Calculated properties

Σ5 (310)[001] symmetric tilt coincidence-site-lattice boundary in CsCl-type NiAl with Zn occupying the Al site, optimal segregation site, A = 0.78 nm² per solute atom | r2SCAN | closest Zn-Ni separation at the solute atom: 2.45 Å | closest Zn-Al separation at the solute atom: 2.48 Å | V_Voronoi of the Zn solute: 13.0 Å^3